| Formula | Space group | System | Theory | Remark | Result | experiment |
|---|---|---|---|---|---|---|
| AlN | Fm-3m | -2% biaxial strain in the (110) plane | G0W0+BSE | - | n_BSE(589 nm) 2.327 | unstrained AlN (wurtzite, P63mc): refractive index 2.15 (300 K, infrared) |
| KAu2PSe4 | #23 | - | BEEF-vdW | - | V/N 30.3 Å^3/atom | - |
| NaAg2AuS2 | C2/m | - | PBEsol | doubtful: it relaxed to a cell whose proportions differ from the given one's by over 8% | calculated band gap 1.11 eV | - |
| Ni2Cu3 | #164 | - | PBEsol | - | lowest zone-center optical phonon frequency (negative if imaginary) 86.20 cm⁻¹ | - |
| rock-salt MgSe | Fm-3m | -1% biaxial strain in the (001) plane | r2SCAN | - | calculated density 4.265 g/cm3; mean nearest-neighbour distance 2.705 angstrom; min. Mg–1NN distance 2.705 angstrom; longest Mg bond length in the first coordination shell 2.749 angstrom; strain perpendicular to the (001) plane 0.610 % | unstrained MgSe (rock salt, Fm-3m): density 4.2 g/cm³ |
| Mo2RuNi | #123 | - | revTPSS | - | V/N 13.6 Å^3/atom | - |
| ZnSc2GeO6 | #164 | - | MACE-MPA-0+D3(BJ) (machine-learned potential) | - | second-order elastic constant C11 161.1 GPa; second-order elastic constant C12 117.1 GPa; second-order elastic constant C13 39.53 GPa; second-order elastic constant C33 74.48 GPa; second-order elastic constant C44 -9.85 GPa | - |
| Ba4BiSbO8 | #65 | - | PBEsol | - | enthalpy of formation -2.27 eV per atom | - |